Calculated properties

## SnGeSi2O8 (Cmm2)
PET-MAD-S 1.6 (machine-learned potential) results
bulk modulus: 252 GPa

## NaCdSb (P4/nmm)
DFT-PBEsol results
bulk modulus: 31 GPa

## SrCaAu2Ga2 (P-3m1)
HISS results
bulk modulus: 59 GPa

## TaWRu4Pt2 (I4/mmm)
DFT-PBEsol results
bulk modulus: 326 GPa